Computed values

Crystal; System; Method; Remark; Shortest bond length Ga-O [Å]; Longest bond length Ga-O [Å]
amorphous InGaZnO4 with 6.9 OH per nm²; "surface Ga atom (bonded to 5 O; 4.4 Å below the adsorbate-free surface's top heavy atom) beside the adsorbed product of the step O-AlMeCl* + H2O → O-AlCl(OH)* + CH4 (earlier: AlMe2Cl monomer binds at O-H and loses Me as CH4), coverage 0.86 per nm²"; r2SCAN+rVV10; "one small patch, and a learned potential made the glass; the surface is metastable, as it has a lower form; the product may have lower forms"; 1.86; 2.05